Simulation summary

4H-SiC (P6_3mc, #186), Os dopant on a Si site, in its lowest form at each charge by r2SCAN (remark: not checked against measurements) -> relaxation volume (charge -1, Fermi level at the valence band top) 6.8 Å³, relaxation volume (charge -1, Fermi level at the conduction band bottom) 6.5 Å³, slope of the formation energy with tensile biaxial strain in the (001) plane (charge -1, Fermi level at the valence band top) -105 meV/%, slope of the formation energy with tensile strain under uniaxial stress along [100] (charge -1, Fermi level at the valence band top) -42 meV/%
β-Si3N4, Sc dopant on a Si site, in its lowest form at each charge by DD-r²SCAN (remark: not checked against measurements) -> relaxation volume (charge -1, Fermi level at the valence band top) 12.0 Å³, relaxation volume (charge -1, Fermi level at the conduction band bottom) 9.7 Å³, slope of the formation energy with tensile biaxial strain in the (001) plane (charge -1, Fermi level at the valence band top) -254 meV/%, slope of the formation energy with tensile strain under uniaxial stress along [100] (charge -1, Fermi level at the valence band top, minimum over orientations) -127 meV/%, slope of the formation energy with tensile strain under uniaxial stress along [100] (charge -1, Fermi level at the valence band top, maximum over orientations) -34 meV/%
CoAl (Pm-3m), B trapped at a vacancy of Al, B next to 8 Co and 6 Al by r2SCAN (remark: run without spin, though r2SCAN would give the crystal moments; rough, from a coarse k-mesh) -> relaxation volume -7.6 Å³
cubic BAs, Mg interstitial defect, in the lowest form on its migration path by HSE06 (remark: not checked against measurements) -> relaxation volume (charge +2, Fermi level at the valence band top) 17.4 Å³, relaxation volume (charge +2, Fermi level at the conduction band bottom) 15.2 Å³
alpha-quartz SiO2 (P3_221, #154), complex formed by a H interstitial defect and a native O interstitial, in its lowest form at each charge by HSEsol (remark: not checked against measurements) -> relaxation volume (charge +1, Fermi level at the valence band top) 10.7 Å³, relaxation volume (charge +1, Fermi level at the conduction band bottom) 27.3 Å³, slope of the formation energy with tensile biaxial strain in the (001) plane (charge +1, Fermi level at the valence band top) -37 meV/%, slope of the formation energy with tensile strain under uniaxial stress along [100] (charge +1, Fermi level at the valence band top, minimum over orientations) -24 meV/%, slope of the formation energy with tensile strain under uniaxial stress along [100] (charge +1, Fermi level at the valence band top, maximum over orientations) -3 meV/%
anatase (TiO2), F dopant on an O site, in its lowest form at each charge by r2SCAN (remark: not checked against measurements) -> relaxation volume (charge +1, Fermi level at the valence band top) 2.1 Å³, relaxation volume (charge +1, Fermi level at the conduction band bottom) 1.6 Å³, slope of the formation energy with tensile biaxial strain in the (001) plane (charge +1, Fermi level at the valence band top) -11 meV/%, slope of the formation energy with tensile strain under uniaxial stress along [100] (charge +1, Fermi level at the valence band top, minimum over orientations) -8 meV/%, slope of the formation energy with tensile strain under uniaxial stress along [100] (charge +1, Fermi level at the valence band top, maximum over orientations) -1 meV/%
aluminum nitride (AlN), complex formed by a Mg dopant on an Al site and a vacancy on the N sublattice, in its lowest form at each charge by r2SCAN (remark: not checked against measurements) -> relaxation volume (charge 0) 2.7 Å³, slope of the formation energy with tensile biaxial strain in the (001) plane (charge 0) -74 meV/%, slope of the formation energy with tensile strain under uniaxial stress along [100] (charge 0, minimum over orientations) -28 meV/%, slope of the formation energy with tensile strain under uniaxial stress along [100] (charge 0, maximum over orientations) -22 meV/%
beta-Ga2O3 (C2/m, #12), Br interstitial defect, in the lowest form on its migration path by r2SCAN (remark: not checked against measurements) -> relaxation volume (charge +1, Fermi level at the valence band top) 23.1 Å³, relaxation volume (charge +1, Fermi level at the conduction band bottom) 30.3 Å³
C54 TiSi2 (Fddd, #70), complex formed by a Pd dopant on a Ti site and a vacancy on the Ti sublattice, in the lowest form on its migration path by r2SCAN (remark: a rival form or path lies close; not checked against measurements) -> relaxation volume -4.7 Å³
gallium nitride (GaN), native Ga interstitial, in its lowest form at each charge by DD-r²SCAN (remark: not checked against measurements) -> relaxation volume (charge +1, Fermi level at the valence band top) 19.1 Å³, relaxation volume (charge +1, Fermi level at the conduction band bottom) 25.1 Å³, slope of the formation energy with tensile biaxial strain in the (001) plane (charge +1, Fermi level at the valence band top) -179 meV/%, slope of the formation energy with tensile strain under uniaxial stress along [100] (charge +1, Fermi level at the valence band top, minimum over orientations) -111 meV/%, slope of the formation energy with tensile strain under uniaxial stress along [100] (charge +1, Fermi level at the valence band top, maximum over orientations) -35 meV/%
bixbyite In2O3 (Ia-3), N on O's site next to interstitial H, in its lowest form at each charge by HSE06 (remark: the pair may not be bound; not checked against measurements) -> relaxation volume (charge +3, Fermi level at the valence band top) 13.9 Å³, relaxation volume (charge +3, Fermi level at the conduction band bottom) 31.8 Å³
Rh, substitutional Ta atom by r2SCAN (remark: the same calculation in PBEsol missed its lab check) -> relaxation volume 3.6 Å³, slope of the formation energy with tensile biaxial strain in the (111) plane -92 meV/%, slope of the formation energy with tensile strain under uniaxial stress along [100] -24 meV/%